Simulation summary

Compound  Case  Method  Remark  Result
cubic boron arsenide  substitutional P on the As site, 1 × 10²⁰ neutral defects per cubic centimeter  HSE06 (partly with r2SCAN force constants) + T-matrix and Boltzmann transport  the same calculation in r2SCAN missed its lab check  κL (300 K, boundary MFP 20 nm) 21.0 W m⁻¹ K⁻¹; κL (300 K, boundary MFP 100 nm) 65.4 W m⁻¹ K⁻¹; κL (300 K, boundary MFP 1000 nm) 167 W m⁻¹ K⁻¹
rutile TiO2  (101) film, 50% of the mismatch with RhO2 accommodated elastically, space group P21/c  DD-PBE0 on r2SCAN+rVV10 geometries  not checked against measurements  calculated band gap Eg 3.0 eV
dissociation of adsorbed SiHI3 into SiHI2* and I* on Si-terminated CoSi2(111)  -  optB88-vdW//rev-vdW-DF2  the same calculation in rev-vdW-DF2 missed its lab check  transition-state energy relative to the adsorbed reactant 0.48 eV; ETS − E(gas-phase reactant) -0.32 eV
intermediate in the aqueous cleavage of the Si-H bond of Si(BH3⁻)(SiH3)(OH)-H (a cluster model of silicon with boron) by HF  3 further explicit waters, etchant at 1 mol/L, associative path; at this point: adduct  B3LYP-D4/C-PCM  -  length of the Si–H bond to the leaving group 1.554 angstrom; Si–F distance to the incoming group 1.919 angstrom; angle between the newly formed bond and the leaving-group bond 156 degrees
amorphous In-Ga-Zn oxide (In:Ga:Zn = 1:3:6)  Ga atom (bonded to 5 O; 3.85 Å from the defect) at interstitial H (charge +1; as a hydroxyl; nearest metals Zn at 2.4 Å, Zn at 2.5 Å, Zn at 2.5 Å, Zn at 2.6 Å and Ga at 2.8 Å)  LAK on r2SCAN geometries  such values missed their lab check; a learned potential made the glass; the sign means little, as η is near 1  quadrupole interaction constant C_Q of the ⁷¹Ga nucleus 18.5 MHz
amorphous In-Ga-Zn-O (In:Ga:Zn = 1:3:2)  O atom (bonded to 2 Ga and 1 Zn; 2.83 Å from the defect) at interstitial H (charge -1; as a hydroxyl; nearest metals Ga at 2.4 Å, Zn at 2.5 Å, In at 3.1 Å, Ga at 3.4 Å and Zn at 3.7 Å)  DFT (r2SCAN)  such values missed their lab check; a learned potential made the glass; it may ionize in a larger cell; metals trap two of the electrons, and in HSE06 such forms are almost never as stable as charge +1  C_Q(¹⁷O) 5.09 MHz; quadrupole asymmetry parameter η 0.82
2×1 reconstruction of Si(100) saturated with one H per dimer atom, compared against amorphous SiO2 carrying 4.1 OH per nm²  initial uptake of (2,4-dimethylpentadienyl)(ethylcyclopentadienyl)ruthenium with no inhibitor, precursor supplied at 10 Pa  transition-state theory on HSE06-D3(BJ)//r2SCAN+rVV10 (no better than guessing on published processes)  r2SCAN+rVV10 missed its lab check on sticking probabilities; first steps on ideal surfaces, not a film's selectivity; one patch of a glass that a learned potential made; the slab has a lower form; this approach missed its lab check on selectivity; uptake on SiO2 is rough  common logarithm of the H-terminated Si to SiO2 uptake-rate ratio at T = 250 °C -7.6; common logarithm of the H-terminated Si to SiO2 uptake-rate ratio at T = 350 °C -7.2
amorphous ternary oxide containing indium and zinc in a mole ratio of 1 to 3  Zn atom (bonded to 4 O; 3.23 Å from the defect) at interstitial H (charge -1; as H on metal; nearest metals Zn at 1.7 Å, Zn at 1.7 Å, Zn at 2.6 Å, In at 3.0 Å and Zn at 3.1 Å)  LAK on r2SCAN geometries  such values missed their lab check; a learned potential made the glass; usually not the lowest form at this charge; includes a lasting rearrangement of the glass  ⁶⁷Zn NMR quadrupolar coupling parameter C_Q 21.4 MHz